Computed values

* VBiPb₂O₆ in Cmc2₁, No. 36, ion: O, by: vacancy, directions: 1: a learned potential (on structures that it relaxed and DFT didn't) MLIP migration energy for vacancy-mediated O diffusion along the most favorable pathway 0.43 eV